DFT results

Boltzmann equation in PET-MAD, on a structure that the potential relaxed and DFT didn't run on orthorhombic HgPtO3 in Pmma, temperature: 300 finished: wave-like tunneling fraction of κ_L at 300 K from the Boltzmann transport equation with a machine learning potential = 0.90 %, MLIP-BTE ratio of four-phonon to total scattering for heat-conducting modes at T = 300 K = 6.8 %, MLIP-BTE mean free path Λ_50 at 50% thermal conductivity accumulation at 300 K = 32.4 nm, κ_lat (a axis, 300 K, MLIP-BTE) = 17.18 W m⁻¹ K⁻¹, MLIP-based phonon thermal conductivity in the b direction at 300 K from Boltzmann transport theory = 26.73 W m⁻¹ K⁻¹, c-axis phonon thermal conductivity κ_ph at T = 300 K (Boltzmann transport equation, MLFF) = 7.31 W m⁻¹ K⁻¹
HSE run on tetragonal MgNiMnF6 in P4_2nm, temperature: 300 (remark: without scattering by spins) finished: HSE06 BTE lattice thermal conductivity κ_L in the best-conducting direction at 300 K = 9.15 W m⁻¹ K⁻¹, κ_L,avg (300 K, isotopically pure, BTE, HSE06) = 8.07 W m⁻¹ K⁻¹, a-axis lattice thermal conductivity at 300 K (BTE, HSE06) = 7.40 W m⁻¹ K⁻¹, κ_L along b at 300 K (BTE, HSE06) = 7.40 W m⁻¹ K⁻¹, κ_L along c at 300 K (HSE06, phonon BTE) = 9.15 W m⁻¹ K⁻¹